Computed values

Al3Ni (No. 47), ε_biax = -0.8% in the (010) plane; v2-sregTM; density of states within about 0.2 eV of the Fermi energy: 0.409 states/eV per atom; average Fermi velocity: 7.140 10⁵ m/s
cubic Laves phase Al2U; HISS; density of states within about 0.2 eV of the Fermi energy: 0.274 states/eV per atom; spin polarization ratio near the Fermi energy: -34.06 %; highest spin moment of any atom: 2.512 μ_B